r2SCAN run on hexagonal La2O3 (space group P-3m1), Cu on La's site, net spin 1 μB at charge -1 and 0 μB at charge -2 (remark: it has rearranged away from the named sites; one vibration describes it poorly; such barriers missed their lab check, and real ones can be far lower) finished: classical electron trapping barrier from configuration-coordinate potential energy curves, defect charge -1 before capture = 0.10 eV, electron capture barrier from Marcus theory (initial charge state -1) = 0.09 eV
LDA run on polar orthorhombic (Pca21) ZrO₂ with Mg on 3.12% of the cation sites and Nb on 6.25% of the cation sites, fully relaxed, one Zr₂₉Nb₂MgO₆₄ SQS, uniform switching through the tetragonal P4_2/nmc structure (remark: the same calculation in r2SCAN+rVV10 missed its lab check; real films switch at far lower fields) finished: homogeneous-switching coercive field from the path's steepest slope, forward = 10.0 MV/cm, theoretical intrinsic coercivity from the steepest slope of the polarization-reversal path, backward = 10.4 MV/cm
PBEsol on r2SCAN geometries run on amorphous HfO₂/amorphous SiO₂ stack sandwiched between TiN(001) electrodes with 1.7 additional oxygen atoms/nm², interstitial H (3.2 Å into the electrode from the electrode's outer plane against the amorphous HfO2; nearest its centre are H at 0.0 Å, Ti at 1.8 Å and Ti at 1.8 Å) in a stack (remark: atoms' shifts narrowly missed their lab check; one small model of the interface; the stack has a lower, rebuilt form) finished: mean defect-induced chemical shift of the titanium 2p binding energy (initial state, 2 atoms at 3.5 Å from the defect centre) = 0.04 eV
r2SCAN+rVV10 with HSE06 band edges run on rhombohedral Bi2Se3, Ir substitutional on Bi (remark: a charge may not be stable; this method missed its lab check) finished: maximum stable charge state, q_max = 1 e, lower limit of the stable charge states = 0.00 e
ωB97M-V/SMD//B3LYP-D4 with 12 explicit outer waters run on aqueous [Ir(SO4)(H2O)5]⁺, octahedral, singlet, ligand bound by 1 sulfuryl O; ligand, in any protonation state: sulfate finished: net IAO charge on the outer-sphere waters = 0.55 e
r2SCAN run on 3C-SiC (space group F4̄3m), vacant C site (Vac_C), N↑ − N↓ equivalent to 1 μB at q = +1 and 0 μB at q = 0 (remark: such values missed their lab check) finished: FWHM at 0 K of the luminescence from hole capture by a centre of charge 0 = 0.42 eV
r2SCAN+rVV10 run on clean GaN(101̄0) with one Si atom substituted at the nearest same-type surface site not bonded to the reaction site, reaction Ga(CH3)3(g) → Ga(CH3)2* + CH3* (dissociative adsorption; Ga(CH3)2 goes to the N atom and CH3 to the Ga atom) at two bonded surface atoms (bare Ga and bare N), cell cross-section 1.32 nm² parallel to the surface (remark: not checked against measurements) finished: E_rxn (product vs. separated reactants) = -2.61 eV
ωB97M-V/SMD//B3LYP-D4 run on acid hydrolysis of the Si–Si bond in the silicon cluster model SiHF₂-SiH₃ by H₃O⁺ in aqueous solution, 3 additional explicit water molecules, 1 M etchant, associative mechanism (remark: this method missed its lab check; probably too high, as the hydronium must stay beside the bond) finished: Gibbs free energy barrier at 25 °C (largest rise from the reactants or any preceding minimum) = 150.7 kJ/mol, log10 of the Eyring rate constant per bond (s⁻¹) at 25 °C and 1 M etchant = -13.6, base-10 logarithm of the second-order rate constant per bond in L/(mol·s) from the Eyring equation at 25 °C and infinite dilution = -13.6
ωB97X-D3(BJ) run on gas-phase ligand exchange Ti(CH3)2Cp2 + AlCl3 → Ti(CH3)Cp2Cl + Al(CH3)Cl2 finished: activation entropy ΔS‡ at 298 K and 1 bar for the singlet pathway from isolated reactants = -190.8 J/(mol K), change in zero-point energy on going from the free reactants to the singlet transition state = 8.0 kJ/mol
r2SCAN on r2SCAN+rVV10 geometries run on amorphous GeSe2, reaction Ge-Se + HBr → Ge-Br + H-Se of one molecule with one Ge-Se bond, lowest found in a search over such bonds (remark: the same calculation in r2SCAN+rVV10 missed its lab check on reaction energies; a learned potential made the glass) finished: energy of reaction from the separated gas molecule and glass, negative when energetically favored = 0.08 eV
RPBE on r2SCAN geometries run on interstitial Si in amorphous Ru₅₀Ti₅₀, largest interstitial voids as initial sites, relaxed, arithmetic mean over sites (remark: the same calculation in r2SCAN missed its lab check; a learned potential made the glass; the glass settled further at some sites; some hops end in hardly any well; single hops understate the barrier to diffusion) finished: lowest barrier for a single hop = 0.87 eV
r2SCAN+rVV10 run on hydroxylated alpha-Al₂O₃ (0001) carrying 15.3 × 10¹⁴ bridging OH/cm², band of the bend of OH bonded to two Al (the highest in wavenumber of 3 such; one mode per cell) at the reacting site after the step O-SiMe3* + Al2Me6 → O-Al2Me5* + SiMe4 (earlier: SiMe3(NMe2) binds at O-H and loses NMe2 as HNMe2), cell covering 1.4 square nanometres (remark: such values missed their lab check in r2SCAN+rVV10; the product may have lower forms) finished: harmonic vibrational wavenumber ν̃ = 1032 1/cm, harmonic freq. (deuterated, H → D) = 764 1/cm
HSE06+D3(BJ)//r2SCAN+rVV10 run on Mn_4 cluster on a 1T-HfS₂ monolayer, not reacted with the substrate (remark: the same calculation in r2SCAN+rVV10 missed its lab check; the program warned about an electronic state; its magnetic state differs between methods; the flat form isn't level) finished: ΔE(upright or heaped − flat-lying) = -0.40 eV
r2SCAN on HSE06 geometries run on wurtzite GaN, Ca replacing Ga adjacent to In replacing Ga (Ca_Ga–In_Ga), charge 0, spin 1/2, about C1 symmetry, nucleus: N with 3 Ga at 1.95 to 1.98 Å and 1 Ca at 2.26 Å, with the most spin (remark: in a test radical the isotropic part was over 25% off the all-electron value) finished: ¹⁴N isotropic hyperfine coupling constant = 42.7 MHz, ¹⁴N dipolar HFCC A_dip (A∥ = A_iso + 2A_dip) = 30.2 MHz
ωB97M-V//ωB97X-D3(BJ) run on gas-phase dissociative attachment (e + AsCl₂(NiPr₂) → NiPr₂⁻ + AsCl₂) (remark: not checked against measurements) finished: thermodynamic threshold energy at 0 K = 1.80 eV
PBEsol with a finer k-mesh on r2SCAN+rVV10 geometries run on PbZr₀.₅Ti₀.₅O₃(001) thin-film capacitor (polar tetragonal P4mm phase) with Ir-terminated IrAl(001) electrodes at zero bias (short circuit), 17 cation planes thick, ending in (Zr,Ti)O2, ordered alloy, CsCl-type IrAl strained to fit the film, abrupt single-domain model (remark: the same calculation in r2SCAN+rVV10 missed its lab check; the electrode is strained by up to 5.7%; sensitive to the k-mesh; carriers spilled into the film in r2SCAN+rVV10, so barriers and fields reflect a pinned band edge, not the interface; includes any change in the interface's bonding) finished: electron barrier with polarization pointing away from the electrode minus that with it pointing toward the electrode = 1.27 eV
rev-vdW-DF2//r2SCAN+rVV10 run on hexafluoroacetylacetone (enol) adsorbed on Si(100)-(2×1), with one NH2 and one H on each dimer, and every NH2 on the same side of the row, molecular adsorbate, areal density 0.85 nm⁻² (remark: not checked against measurements; at best metastable, as a reacted form is lower in r2SCAN+rVV10) finished: adsorption energy, negative when adsorption is favourable = -0.56 eV
r2SCAN+rVV10 run on polar Pca2₁ phase of ZrO₂ doped with N on 3.12% of anion sites and compensated by vacancies on 1.56% of O sites, (001) film at +2% biaxial strain (Zr₃₂O₆₁N₂ cell), uniform switching through the Pbcm phase, oxygen moving across the cation layers finished: mean anion displacement relative to the cations = 0.741 Å, Z* of an anion averaged over its travel = -2.07 e
r2SCAN run on Si0.5Ge0.5(100)-(2×1), with one H on each dimer atom, then modified (H replaced by Cl: 1.6 per nm²), recoil ejection of SiCl from the surface, kick along the outward normal to the group SiCl as a whole, which has 3 Si-Ge bonds to the surface and whose Si lies 1.94 Å below the highest atom, 1.22 nm² cell at 0 K (remark: Bader's method divides the host's own bonds unreliably) finished: QTAIM charge of the kicked Si atom prior to the kick = 0.93 e, avg. Bader charge (bonded Ge neighbors, pre-kick) = -0.12 e
HSE06 run on cubic Y₂O₃ (space group Ia3̄), Si replacing Y (Si_Y), Y site, CN = 6 (O), d_avg = 2.28 Å, M = 1 μB (q = +2), 0 μB (q = +1) finished: charge-state transition level (+2/+1) referenced to the VBM = 0.69 eV, charge-state transition level (+2/+1) under the CBM = 4.96 eV
PBEsol run on wurtzite ZnO with Ge on 2.08% of the cation sites and compensating vacancies on 2.08% of the cation sites, stress-free, one quasi-random Zn46GeO48 cell (remark: not checked against measurements) finished: stiffened longitudinal acoustic velocity along c = 6.19 km/s
LAK on r2SCAN geometries run on amorphous Ga-Zn mixed oxide with a molar Ga-to-Zn ratio of 2:1, O atom (bonded to 1 Ga and 2 Zn; 3.24 Å from the defect) at an O vacancy (charge 0; the missing O was bonded to 2 Ga and 1 Zn; nearest metals Ga at 1.5 Å, Ga at 1.7 Å, Zn at 2.6 Å, Zn at 3.2 Å and Ga at 3.6 Å) (remark: such values missed their lab check; a learned potential made the glass) finished: C_Q(¹⁷O) = 5.08 MHz
HSE06 ΔSCF on r2SCAN geometries run on amorphous Ga-Zn mixed oxide with a molar Ga-to-Zn ratio of 1:2, Zn atom (with a share of the trapped electrons; neighbours O at 1.92, 2.02 and 2.26 Å; nearest metal Ga at 2.38 Å; 4.93 Å from the defect) at an O vacancy holding one H (charge -1; as H on metal; the missing O was bonded to 1 Ga and 2 Zn; nearest metals Zn at 1.3 Å, Zn at 2.0 Å, Ga at 2.7 Å, Ga at 3.2 Å and Ga at 3.4 Å) (remark: not checked against measurements; a learned potential made the glass; metals trap two of the electrons, and in HSE06 such forms are almost never as stable as charge +1; without the cell's charged background, about 0.2 eV higher per unit of positive charge) finished: core-electron binding energy shift ΔCEBE of Zn 2p from the Zn mean in the defect-free film = -0.32 eV
HSE06 run on interstitial O near the HfO₂/GaN(0001) interface, 3.3 Å into the GaN from interface 1, the Ga face, (0001), of GaN against HfO2, bonded to 4 Ga at charge +2, bonded to 2 Ga + 1 N at charge 0, Fermi level at the VBM of GaN, against O2 molecules (remark: one site in one model; includes a wider rearrangement of the stack; the defect moves or rebonds away from this site; not checked against measurements) finished: ΔE_f, charge state +2 = -1.11 eV, ΔE_f, charge state +1 = 0.30 eV